DFT results

According to transition-state theory on ωB97M-V//r2SCAN+rVV10, the reaction O-H* + Ta(NMe2)5 → O-Ta(NMe2)4* + HNMe2 (Ta(NMe2)5 = pentakis(dimethylamido)tantalum) at a full inhibitor layer of bis(dimethylamino)dimethylsilane (bound by SiMe2(NMe2)2 + H* → SiC4H12N* + C2H7N; 2.1 per nm²) on amorphous SiO₂ with 4.1×10¹⁴ OH/cm² (in-plane cell area 1.45 nm², pressure of the gas 10 Pa) (remark: not checked against measurements; an unconfirmed saddle; one patch of a glass that a learned potential made; the slab has a lower form; with estimated vibrations) has an activation energy of the reaction from the adsorbed state, from the local Arrhenius slope at 250 °C of 1.07 eV, a log10 of the forward rate constant from the adsorbed state (s⁻¹) at 250 °C of -0.4, a log10 of the backward rate constant (s⁻¹) at 250 °C of 8.0 and a log10 of the reaction probability at 250 °C of -12.3.